amorphous In-Ga-Zn-O (In:Ga:Zn = 1:1:4), O atom (bonded to 2 In and 2 Zn; 3.00 Å from the defect) (the higher in coupling of 2 such) at an O vacancy holding one H (charge +1; as H on metal; the missing O was bonded to 2 In and 2 Zn; nearest metals In at 1.9 Å, Zn at 2.0 Å, Zn at 2.2 Å, In at 3.0 Å and Ga at 3.0 Å) by HSE06 on r²SCAN geometries (remark: such values missed their lab check; a learned potential made the glass) -> quadrupole coupling C_Q of ¹⁷O 3.53 MHz